Relaxed structures from a DFT study of these cases:
- an O vacancy with 2 N in place of 2 O beside it near the interface of amorphous Al2O3 on amorphous InGaZnO4
- an O vacancy near the interface of amorphous Al2O3 on amorphous InGaZnO4

They can include metastable forms and reference structures, such as a clean host or a free molecule. Learned potentials proposed many of the starting structures, and made any amorphous part.

A periodic cell (Al52Ga20In20N2O155Zn20, charge +2), relaxed in HSE06:
269
Lattice="11 0 0 0 11 0 0 0 25.6374" pbc="T T T"
In 2.277 3.3 0.01
O 0.902 10.153 0.024
O 9.705 5.014 0.077
In 3.07 6.438 0.25
Ga 8.166 3.985 0.387
Ga 5.152 4.765 0.631
O 7.006 8.688 0.583
Zn 3.404 0.602 0.698
O 1.424 7.654 0.899
Zn 5.639 10.067 0.91
O 5.694 2.932 1.039
In 0.052 6.107 1.212
In 8.956 8.803 1.264
Zn 10.69 2.994 1.539
O 3.63 9.895 1.539
O 0.066 1.056 1.557
O 2.966 2.237 1.659
Zn 1.743 9.486 1.697
O 8.8 3.024 1.802
N 7.366 5.279 2.111
O 0.69 4.456 2.304
N 6.161 5.216 2.325
O 5.846 0.093 2.529
Ga 5.946 1.929 2.522
O 9.753 7.295 2.575
O 8.838 10.288 2.647
Ga 10.417 0.193 3.013
O 4.786 7.723 3.157
O 0.57 9.668 3.307
Ga 2.944 2.05 3.483
Zn 8.699 5.83 3.481
O 1.311 6.742 3.486
In 4.349 9.85 3.617
Zn 8.899 2.78 3.701
O 7.219 1.921 3.825
O 4.731 2.627 3.801
Ga 1.439 4.885 3.944
Ga 10.987 7.943 3.886
Zn 5.152 4.702 4.011
Zn 3.164 7.092 4.001
O 2.922 0.339 4.093
In 7.496 10.871 4.333
O 1.743 3.027 4.41
O 3.336 5.163 4.437
O 10.148 1.321 4.455
O 9.514 4.388 4.557
In 6.109 7.521 4.733
O 6.009 9.557 4.88
O 2.994 8.758 5.036
Zn 1.643 10.163 4.99
O 7.962 6.79 5.097
Ga 5.791 2.383 5.493
O 6.346 4.166 5.457
Zn 0.116 3.032 5.629
O 10.704 8.007 5.641
O 8.85 10.043 5.695
O 0.993 4.984 5.831
O 6.826 1.018 6.113
In 8.329 4.87 6.167
In 2.848 4.012 6.303
O 5.023 6.789 6.315
O 4.187 2.298 6.504
In 9.836 0.556 6.663
O 0.891 10.715 6.697
Zn 0.374 6.531 6.753
In 8.856 8.22 6.758
In 3.793 8.299 6.948
O 9.701 2.649 7.022
Zn 2.757 0.947 7.07
O 1.488 2.557 7.147
O 4.156 10.382 7.275
O 9.489 6.228 7.43
Zn 5.635 5.432 7.586
O 1.782 7.702 7.617
In 6.467 10.78 7.702
O 7.093 8.754 7.816
O 7.379 4.439 7.933
Ga 0.873 9.319 7.926
O 3.992 4.449 7.968
O 8.515 0.404 8.36
Ga 4.422 2.712 8.539
O 10.179 8.886 8.483
In 8.066 2.523 8.558
O 6.062 1.87 8.668
In 0.281 3.051 8.792
O 4.197 8.337 9.048
O 3.339 1.18 9.072
Zn 8.594 5.508 9.108
Ga 3.909 10.233 9.164
O 10.989 1.077 9.416
O 5.912 6.122 9.429
O 1.989 9.777 9.36
O 9.476 3.791 9.633
Zn 2.279 7.62 9.622
In 6.288 8.167 9.664
O 5.71 10.388 9.788
O 1.669 3.919 10.029
Zn 1.683 0.547 10.079
Ga 10.005 7.934 10.096
O 8.347 7.084 10.235
In 9.416 0.196 10.38
O 4.519 3.432 10.381
O 0.505 6.961 10.41
Ga 4.701 5.28 10.498
Zn 6.057 1.288 10.564
O 7.985 1.68 10.666
O 3.212 6.426 10.816
Ga 2.865 3.028 11.184
O 9.768 9.38 11.273
In 1.222 5.362 11.619
O 2.175 1.416 11.68
In 9.164 3.023 11.716
O 3.384 9.367 11.868
Zn 7.505 6.349 11.975
Ga 4.213 7.53 12.027
O 5.891 8.484 11.975
O 5.415 5.947 12.137
O 5.229 1.221 12.27
O 10.937 3.752 12.276
O 8.067 4.606 12.428
Zn 4.983 10.338 12.426
O 10.104 1.053 12.515
O 2.842 4.239 12.529
Ga 0.906 1.263 12.979
Ga 9.795 8.925 13.07
O 8.293 7.779 13.228
Ga 2.263 9.131 13.328
O 0.529 8.282 13.421
Zn 4.335 4.863 13.482
O 3.218 7.381 13.54
Ga 5.954 2.03 13.707
O 0.669 5.619 13.676
O 7.816 2.207 13.778
Ga 6.679 8.452 13.777
O 1.467 10.758 13.887
O 5.873 3.823 14.06
Al 0.052 4.03 14.063
Al 7.733 4.09 14.079
O 6.249 10.201 14.081
O 0.871 2.472 14.315
O 9.483 9.986 14.529
Al 0.657 7.003 14.659
In 9.308 1.09 14.757
O 9.426 3.887 14.836
O 7.437 5.591 15.069
O 3.063 9.26 15.125
O 5.724 7.614 15.226
O 4.1 5.706 15.347
Al 3.614 7.527 15.328
O 5.327 1.459 15.394
O 10.185 7.265 15.574
Al 1.872 10.457 15.627
Al 6.195 10.945 15.677
O 3.042 3.393 15.795
Al 5.797 5.69 15.836
O 1.955 6.797 15.794
Al 8.64 6.503 16.033
Al 9.79 9.003 15.985
Al 1.36 2.523 16.055
O 0.656 4.267 16.07
Al 2.434 5.049 16.059
O 7.841 0.316 16.217
O 2.183 1.003 16.304
O 8.168 8.26 16.34
O 10.488 1.899 16.435
Al 4.568 2.767 16.404
O 0.401 9.694 16.381
Al 9.8 3.599 16.647
O 5.707 4.11 16.807
O 5.527 9.771 16.791
Al 6.481 8.216 16.9
O 8.066 2.846 17.185
O 8.933 5.178 17.202
O 3.955 7.687 17.248
O 6.644 6.38 17.378
Al 7.276 4.352 17.597
Al 7.897 1.2 17.742
O 2.67 10.183 17.705
O 2.522 5.212 17.826
Al 4.138 9.341 17.767
O 4.22 1.929 17.912
Al 2.573 1.057 18.13
O 1.502 2.595 18.059
Al 0.94 9.604 18.091
Al 2.709 6.891 18.26
O 10.3 3.543 18.507
O 6.463 0.604 18.616
Al 1.165 4.329 18.616
O 1.366 7.968 18.567
O 10.19 9.119 18.617
Al 10.873 1.841 18.675
O 6.723 8.497 18.681
O 9.307 0.887 18.752
O 0.823 0.244 18.853
O 0.132 5.767 18.886
Al 7.22 6.814 19.11
Al 9.479 5.079 19.191
O 7.486 4.667 19.338
O 8.938 6.834 19.314
Al 10.687 7.455 19.268
Al 5.026 1.499 19.436
O 4.547 9.361 19.541
Al 9.491 10.375 19.633
Al 6.369 10.005 19.674
O 3.533 6.742 19.834
O 3.273 0.854 19.89
O 1.942 4.297 20.306
O 5.978 6.371 20.301
O 7.968 10.212 20.409
O 0.467 1.998 20.503
O 5.832 2.792 20.469
Al 4.897 7.79 20.571
Al 0.977 0.264 20.724
Al 6.122 4.611 20.684
O 5.506 0.295 20.816
O 2.002 9.754 20.841
Al 3.715 10.389 20.905
O 9.792 4.791 20.983
Al 3.004 5.539 20.991
O 0.049 7.473 20.999
O 10.409 10.495 21.087
O 6.248 8.724 21.399
Al 1.335 3.124 21.492
Al 6.545 1.533 21.706
O 4.432 4.705 21.733
Al 1.571 8.206 21.71
Al 0.172 5.805 21.849
O 3.728 8.326 21.862
O 8.191 2.155 21.992
Al 8.731 3.879 22.011
Al 7.602 9.632 22.016
O 1.941 6.432 22.05
O 7.15 4.747 22.196
O 2.773 2.499 22.411
O 1.025 0.456 22.567
O 0.702 4.193 22.692
O 3.806 10.886 22.745
Al 4.235 3.348 22.848
Al 10.557 10.323 22.85
O 6.968 0.06 22.904
O 9.027 9.167 22.948
O 5.525 2.134 23.103
Al 2.501 0.943 23.216
O 0.609 8.838 23.215
O 10.355 6.165 23.384
Al 4.171 8.112 23.499
O 9.369 3.56 23.602
Al 6.746 5.703 23.605
Al 5.351 10.95 23.617
Al 8.785 1.868 23.742
Al 9.519 7.638 23.742
O 5.345 6.801 23.966
O 7.81 7.089 23.962
O 9.976 0.572 24.134
O 5.379 9.252 24.189
Al 10.794 4.47 24.273
O 2.787 8.007 24.512
O 4.216 3.555 24.65
Al 6.527 8.026 24.694
O 2.223 1.219 24.907
Al 1.048 8.564 24.932
Al 5.834 2.346 24.973
O 7.613 2.269 24.989
O 6.653 4.742 25.071
O 5.191 0.657 25.246
O 0.263 2.776 25.252
O 1.415 5.169 25.261
Al 0.364 0.877 25.396
O 10.135 8.089 25.361
